crystal & symmetry & case & theory & remark & result \\
\hline
Na2AuPO4 & #121 & cell parameters taken from Na2AgPO4 & PBEsol & without LO-TO splitting & highest optical phonon frequency at Γ 965 cm^-1 \\
BaY2Se3 & #164 & cell parameters taken from BaLa2Se3 & r2SCAN & - & frequency of the lowest Γ-point optical mode (negative values denote imaginary frequencies) 62.10 cm^-1 \\